DFT results

Task: estimate the DFT (r2SCAN) result for oxygen vacancy near the a-Al2O3/a-In3GaZn2O8 interface (6.7 Å into the amorphous In3GaZn2O8 from interface 2, total charge +1, reaction: H in the O vacancy → the vacancy + H on a nearby anion) (remark: one path at one site in one model; the products have a lower arrangement; only H's modes are counted; not checked against measurements).
Answer: forward-barrier shift from zero-point motion with hydrogen -0.081 eV, zero-point energy contribution to the forward reaction barrier for deuterium -0.058 eV, zero-point energy correction to the reverse barrier for hydrogen -0.209 eV, zero-point energy correction to the reverse barrier for deuterium -0.148 eV, zero-point energy contribution to ΔE of reaction, with hydrogen 0.127 eV and ΔE_ZPE (reaction, D) 0.090 eV

Task: estimate the DFT (r2SCAN) result for a carbon dangling bond back-bonded to three silicon atoms near the interface of SiO2 on the polar basal faces of 4H-SiC (model #4) (0.8 Å into the 4H-SiC from interface 2, the C face, (000-1), of 4H-SiC against SiO2, total charge 0, reaction: C• + H2 → C-H + H) (remark: one path at one site in one model; the reactants have a lower arrangement; the products have a lower arrangement; only H's modes are counted; the same calculation in HSE06 missed its lab check).
Answer: forward-barrier shift from zero-point motion with hydrogen -0.129 eV, zero-point energy contribution to the forward reaction barrier for deuterium -0.091 eV, zero-point energy correction to the reverse barrier for hydrogen -0.080 eV, zero-point energy correction to the reverse barrier for deuterium -0.056 eV, zero-point energy contribution to ΔE of reaction, with hydrogen -0.049 eV and ΔE_ZPE (reaction, D) -0.035 eV

Q: What does DFT (r2SCAN) give for a near-interface N dangling bond back-bonded to two Si for Si3N4 on Si(001) (1.6 Å into the amorphous Si3N4 from interface 1, total charge +1, reaction: among the atoms of N-H + H on an anion, a step that breaks Si-Si, N-H and N-H and forms Si-N, Si-H and N-H) (remark: one path at one site in one model; a more direct path may be much lower; more than one step, with one saddle converged; only H's modes are counted; not checked against measurements)?
A: The forward-barrier shift from zero-point motion with hydrogen is -0.246 eV, the zero-point energy contribution to the forward reaction barrier for deuterium is -0.174 eV, the zero-point energy correction to the reverse barrier for hydrogen is -0.162 eV, the zero-point energy correction to the reverse barrier for deuterium is -0.114 eV, the zero-point energy contribution to ΔE of reaction, with hydrogen is -0.084 eV and the ΔE_ZPE (reaction, D) is -0.060 eV.

Task: estimate the DFT (r2SCAN) result for a regular Al-O bond near the interface of Al2O3 on Al0.25Ga0.75N(0001) (1.6 Å into the amorphous Al2O3 from interface 1, the Ga face, (0001), of Al0.25Ga0.75N against Al2O3, total charge 0, reaction: Al-O + H2 → Al-H + H-O) (remark: one path at one site in one model; the end is hardly a minimum; only H's modes are counted, with one too many at the saddle; not checked against measurements).
Answer: forward-barrier shift from zero-point motion with hydrogen -0.016 eV, zero-point energy contribution to the forward reaction barrier for deuterium -0.012 eV, zero-point energy correction to the reverse barrier for hydrogen -0.030 eV, zero-point energy correction to the reverse barrier for deuterium -0.021 eV, zero-point energy contribution to ΔE of reaction, with hydrogen 0.014 eV and ΔE_ZPE (reaction, D) 0.010 eV

Task: estimate the DFT (r2SCAN) result for an O vacancy near the interface of amorphous Al2O3 on amorphous InGaZn4O7 (6.4 Å into the amorphous InGaZn4O7 from interface 1, total charge +2, reaction: H in the O vacancy + H on a nearby anion → the vacancy + H2) (remark: one path at one site in one model; a doubtful saddle; no saddle lies above both ends; the products have a lower arrangement; only H's modes are counted; not checked against measurements).
Answer: forward-barrier shift from zero-point motion with hydrogen -0.095 eV, zero-point energy contribution to the forward reaction barrier for deuterium -0.067 eV, zero-point energy correction to the reverse barrier for hydrogen 0.000 eV, zero-point energy correction to the reverse barrier for deuterium 0.000 eV, zero-point energy contribution to ΔE of reaction, with hydrogen -0.095 eV and ΔE_ZPE (reaction, D) -0.067 eV

Task: estimate the DFT (r2SCAN) result for dangling bond on a silicon atom with two nitrogen and one oxygen nearest neighbors, in the vicinity of the Si4O5N2/Si(001) interface (4.1 Å into the amorphous Si4O5N2 from interface 1, total charge 0, reaction: Si-H + H2O → Si-OH + H2) (remark: one path at one site in one model; an end point may not be fully relaxed; more than one step, with one saddle converged; only H's modes are counted, with one too many at the saddle; not checked against measurements).
Answer: forward-barrier shift from zero-point motion with hydrogen -0.002 eV, zero-point energy contribution to the forward reaction barrier for deuterium -0.001 eV, zero-point energy correction to the reverse barrier for hydrogen 0.203 eV, zero-point energy correction to the reverse barrier for deuterium 0.144 eV, zero-point energy contribution to ΔE of reaction, with hydrogen -0.205 eV and ΔE_ZPE (reaction, D) -0.145 eV

Task: estimate the DFT (r2SCAN) result for an O vacancy near the interface of amorphous SiO2 on amorphous InGaZnO4 (model 2) (2.1 Å into the amorphous InGaZnO4 from interface 2, total charge 0, reaction: the O vacancy + H2 → 2 H on its cations) (remark: one path at one site in one model; the H2 is bound to the site; only H's modes are counted, with one too many at the saddle; not checked against measurements).
Answer: forward-barrier shift from zero-point motion with hydrogen -0.077 eV, zero-point energy contribution to the forward reaction barrier for deuterium -0.055 eV, zero-point energy correction to the reverse barrier for hydrogen -0.062 eV, zero-point energy correction to the reverse barrier for deuterium -0.044 eV, zero-point energy contribution to ΔE of reaction, with hydrogen -0.015 eV and ΔE_ZPE (reaction, D) -0.011 eV

Q: What does DFT (r2SCAN) give for oxygen vacancy near the a-HfO2/a-In3GaZn2O8 interface (2.0 Å into the amorphous HfO2 from interface 1, total charge 0, reaction: the O vacancy + H2 → 2 H on its cations) (remark: one path at one site in one model; the products have a lower arrangement; only H's modes are counted; not checked against measurements)?
A: The forward-barrier shift from zero-point motion with hydrogen is -0.213 eV, the zero-point energy contribution to the forward reaction barrier for deuterium is -0.151 eV, the zero-point energy correction to the reverse barrier for hydrogen is -0.192 eV, the zero-point energy correction to the reverse barrier for deuterium is -0.136 eV, the zero-point energy contribution to ΔE of reaction, with hydrogen is -0.021 eV and the ΔE_ZPE (reaction, D) is -0.015 eV.